Calculated properties

formula & case & method & remark & net per-cycle Si growth at 300 °C [atoms/nm²] & net per-cycle Ti growth at 300 °C [atoms/nm²] \\
\hline
thermal ALD of Ti5Si3 on Si/Ti-terminated Ti5Si3(0001) from Ti(N(CH3)2)2Cl2, then SiH4, then H2 & doses: 10 Pa for 2 s then 100 Pa for 10 s then 100 Pa for 10 s, with 5 s purges & a mean-field microkinetic model on RPBE//rev-vdW-DF2 (worse than guessing on published processes) & this model missed its lab check; growth from the precursor alone may be false; the model has no sink for the precursor's carbon, so any that stays limits growth; no growth of Ti5Si3; that may be false, as this functional puts deposition too far uphill & 0.00 & 0.00 \\